Crystal & Symmetry & System & Method & Ionization potential [eV] \\
\hline
MgMnSe2 & P-4m2 & (001) surface, ending in half a plane of Mn over Se, from the bulk band edges & DFT-HSE06 & 6.2 \\
pyrite-type magnesium ditelluride & - & (210) slab, outermost layer half a plane of Mg, subsurface Te, from the bulk band edges & DFT-HSE06 & 5.6 \\
ordered In$_{1.75}$Ga$_{0.25}$O$_3$ & #15 & (110) slab, outermost layer InO$_2$, subsurface In$_2$O$_2$, from the bulk band edges & DFT-r2SCAN & 6.3 \\
Na3YBr6 & P21/c & (010) surface, ending in half a plane of Br over half a plane of Br, Na, Br, NaY, Br, Na, 2 Br, 2 Br and Na, from the bulk band edges & DFT-HSE06 & 7.8 \\
Sr2Ca2As2O & I4/mmm & (116) surface, ending in half a plane of Sr2O over As, from the bulk band edges & DFT-HSE06 & 3.8 \\
Ni$_3$Se$_4$O$_{10}$Cl$_2$ & #12 & (021) slab, outermost layer O (out of SeO), subsurface Se (out of SeO) and NiO$_2$Cl, from the bulk band edges & DFT-HSE06 & 7.3 \\
Bi$_6$SnSe$_{10}$ & #166 & (0001) slab, outermost layer Se, subsurface Bi, Se, Bi, Se, Se, Bi, Se and Sn, from the bulk band edges & DFT-HSE06 & 5.8 \\
Ba$_2$ZnAsN & #11 & (10$\bar{1}$) slab, outermost layer As, subsurface Ba, from the bulk band edges & DFT-HSE06 & 3.3 \\
alpha-MnSe & Fm-3m & (100) surface, ending in MnSe over MnSe, from the bulk band edges & DFT-r2SCAN & 4.8 \\
SrV$_4$O$_9$ & #85 & (111) slab, outermost layer O (out of VO$_2$), subsurface O (out of VO$_2$), VO (out of VO$_2$), O, VO (out of VO$_2$) and O, from the bulk band edges & r2SCAN+U & 6.3 \\
La3MnGaS7 & P63 & (10-10) surface, ending in S over S and La, from the bulk band edges & DFT-HSE06 & 6.3 \\
selenium(IV) oxide & #19 & (011) slab, outermost layer O, subsurface Se, O and O, from the bulk band edges & r2SCAN+rVV10 & 7.5 \\
K$_2$NaFeO$_3$ & #67 & (111) slab, outermost layer K, subsurface O, from the bulk band edges & r2SCAN+U & 3.1 \\
YTaO4 & P21/c & (010) surface, ending in O over O and YTa, from the bulk band edges & DFT-r2SCAN & 7.6 \\
HfSnO$_4$ & #65 & (100) slab, outermost layer O, subsurface HfSnO$_2$, from the bulk band edges & DFT-HSE06 & 8.7 \\
BaAl$_4$S$_7$ & #31 & (100) slab, outermost layer half a plane of BaS, subsurface AlS$_2$, from the bulk band edges & DFT-HSE06 & 6.2 \\